With SevenNet-l3i5 (machine-learned potential), we obtain for BiCu2SrF8 (P-1) (remark: without LO-TO splitting) a maximum zone-center phonon frequency (no LO-TO splitting) of 390 cm^-1.